Simulation summary

| formula | space group | case | functional | remark | result |
|---|---|---|---|---|---|
| a free-standing (101) film of 4 cation layers cut from anatase (I41/amd) TiO2 | - | 2×1 cell, with 1 NH3 taken up on each face per 39 Å² cell | r2SCAN+rVV10 | not checked against measurements | surface energy (mean of both faces, relative to the crystal and free NH3 at 0 K) 0.35 J/m² |
| a-Al2O3 slab with 7.2 surface OH per nm² | - | Mo(CO)6 adsorbed on a full inhibitor layer of 1,2,4-triazole (bound by triazole + OH* → C2H2N3* + H2O; 2.7 per nm²), 1.11 nm² cell | transition-state theory on optB88-vdW//r2SCAN+rVV10 | not checked against measurements; one patch of a glass that a learned potential made; the slab has a lower form; with estimated vibrations | Arrhenius desorption activation energy of the intact molecule at 250 °C 0.84 eV; 150 °C rate constant for desorption as the intact molecule, as log10(k/s⁻¹) 6.4; 250 °C rate constant for desorption as the intact molecule, as log10(k/s⁻¹) 8.4; 350 °C rate constant for desorption as the intact molecule, as log10(k/s⁻¹) 9.7 |
| clean (-111) surface of monoclinic HfO2 | - | one impact of a neutral 50 eV Ar atom, incident along the normal, aimed at a point 0.1 Å from the middle of the widest gap between the top atoms, on a line that passes 0.30 Å from O 2.0 Å below the top and 1.78 Å from Hf 1.5 Å below the top, slab at 0 K, depths below the host's highest atom, negative above it | r2SCAN molecular dynamics | one trajectory, not a mean | kinetic energy of the substrate at t = 0.8 fs 0.00 eV; kinetic energy of the substrate at t = 5 fs 0.00 eV; kinetic energy of the substrate at t = 9.2 fs 0.00 eV; kinetic energy of the substrate at t = 13.4 fs 0.03 eV; kinetic energy of the substrate at t = 17.7 fs 0.26 eV; kinetic energy of the substrate at t = 22.5 fs 3.14 eV |
| antipolar orthorhombic (Pbca) Hf0.5Zr0.5O2 doped with 25 cat.% Ge | - | stress-free, one quasi-random Hf12Zr12Ge8O64 cell | HSE06 on r2SCAN+rVV10 geometries | not checked against measurements | calculated energy band gap (counting any defect levels) 4.81 eV |
| a-SiO2 with 4.1 surface OH sites per nm² | - | band of the O-H stretch of OH bonded to Si (2 modes per cell) at the reacting site after the step O-H* + O-HfCl3* → (O)2HfCl2* + HCl (earlier: HfCl4 binds at O-H and loses Cl as HCl), 1.5 nm² cell | r2SCAN+rVV10 | not checked against measurements; one small patch, and a learned potential made the glass; the product may have lower forms | infrared intensity per cell for polarization perpendicular to the surface 33 km/mol |
| nickel monoaluminide (NiAl) | Pm-3m, #221 | self-supporting film (orientation (110), thickness 0.81 nm), 4 atomic layers | RPBE on rescaled r2SCAN geometries | not checked against measurements | formation energy per atom relative to the parent bulk crystal at 0 K 0.269 eV/atom; (E − E_bulk)/A at 0 K (A the nominal surface area) 1.43 J/m² |
| gas-phase reaction ZnEt2 + HF → ZnEtF + C2H6 | - | - | ωB97M(2)//PBE0-D3(BJ) | not checked against measurements | reaction enthalpy ΔHr at T = 298 K -115.7 kJ mol⁻¹ |
| amorphous mixed oxide of indium, gallium and zinc in the atomic proportions 3:2:1 | - | Zn atom (bonded to 4 O; 2.65 Å from the defect) at interstitial H (charge -1; as a hydroxyl; nearest metals Ga at 2.4 Å, Zn at 2.6 Å, In at 2.7 Å, Ga at 2.8 Å and In at 2.9 Å) | DFT-r2SCAN | such values missed their lab check; a learned potential made the glass; it may ionize in a larger cell; metals trap two of the electrons, and in HSE06 such forms are almost never as stable as charge +1 | nuclear quadrupole coupling constant C_Q of ⁶⁷Zn 17.8 MHz; asymmetry ηQ of the quadrupole coupling tensor 0.14 |
| an O vacancy in amorphous In-Ga-Zn oxide (In:Ga:Zn = 1:4:1) | - | 174-atom sample no. 3 | DFT-r2SCAN | a learned potential made the glass; not checked against measurements | effective long-range hopping barrier with the deepest site as energy zero, charge +2 1.53 eV |
| breakdown of Ru(CH2CHCHCH2)(CO)2 already adsorbed on ruthenium (0001) into Ru(CH2CHCHCH2)(CO)* and CO* | - | - | harmonic transition-state theory on r2SCAN+rVV10//rev-vdW-DF2 | the same calculation in rev-vdW-DF2 missed its lab check on barriers | log10 kf(200 °C) in s⁻¹ 8.2; log10 kf(300 °C) in s⁻¹ 9.0; log10 kf(400 °C) in s⁻¹ 9.6; lg(k_rev/s⁻¹) at 300 °C, site-normalised, unit coverages 4.7 |
| Si0.5Ge0.5(100)-(2×1), with one F on each dimer atom | - | etch step F(g) → F (on the site's own Si), with the surface's Si-Si parted (the first reaction of F• near the Si-Ge back bond of (*Ge)(*Si)SiF2; once the site has reacted with 1 F2), at a site where one Si atom starts bonded to F at 1.59, F at 1.59, Si at 2.34, Ge at 2.38 Å, 1.22 nm² cell | HSE06-D3(BJ)//r2SCAN+rVV10 | not checked against measurements; one random arrangement of the alloy | reaction energy from the separated reactants to the product -3.80 eV |
| wurtzite aluminum nitride | P6_3mc, #186 | nitrogen-site germanium, charge +2, spin 3/2, about C3v symmetry, nucleus: Al with 4 N at 1.86 to 1.90 Å, 4.9 Å from the atom with the most spin, mean of 6 alike | PBEsol on HSE06 geometries | - | ²⁷Al quadrupolar coupling constant -3.67 MHz; Voronoi spin population of the atom 0.007 electrons |